DFT results

DFT-r2SCAN run on Fe4Ti3As4 [Pm, no. 6] finished: electrons per atom (filled shells, As 4p) = 3.9, band centre from the Fermi level (filled shells, As 4p) = -4.40 eV
DFT-r2SCAN run on Zn3Ba3Si2 [Cmcm, no. 63] finished: interband ε2 (0.5 eV) = 29, interband ε2 (0.75 eV) = 18, interband ε2 (1 eV) = 19, interband ε2 (1.25 eV) = 18, interband ε2 (1.5 eV) = 18, interband ε2 (2 eV) = 14